Calculated properties

compound  space group  system  method  remark  result
Cu2SnS3  Cc  (010) surface, 17.4 Å film  PET-OMAD-S (machine-learned potential)  -  surface energy 0.44 J/m²
beta-lutetium disilicate(110)  -  film 10.6 angstroms in thickness  HSE06 hybrid DFT  -  ionization energy 7.84 eV
ZrCo6Si2Ge4  P-6m2  -  r2SCAN+rVV10  doubtful: it includes the strain energy of another functional's geometry  energy of mixing from ZrCo6Ge6 and ZrCo6Si6 in the P6/mmm structure -0.964 meV/atom
Al2PAs  Cm, #8  -  GFN1-xTB (tight binding)  -  shear modulus (Hill average) 33.54 GPa; Young's modulus (Hill average) 86.53 GPa; Poisson's ratio (Hill average) 0.290; Vickers hardness (empirical estimate) 5.064 GPa
Fe3Pt  -  (111)-oriented film, roughly 9 Å in thickness, outermost Fe sites occupied by Os  DFT (PBE)  -  mean distance to the nearest neighbour 2.568 Å; height between the outermost atoms 6.837 Å; distance from a replaced site to the nearest atom of the rest of the film 2.545 Å
In3B2AlSb6  P2  Si substituting for Sb (next to 1 B), 1 in 12  DFT (PBEsol)  -  substitution energy 0.34 eV
SnSSe  -  neutral Se vacancy in a sheet, 36-atom cell  DFT (PBE)  -  height between the outermost atoms 3.442 Å; mean outward shift of the defect site's first shell of neighbours 0.321 Å; largest shift of a host atom 0.357 Å
baddeleyite (zirconium oxide)  -  Zr-site Ti (TiZr), on 1 of 8 sublattice sites  DFT-LDA  doubtful: it includes the strain energy of another functional's geometry  substitution energy 1.62 eV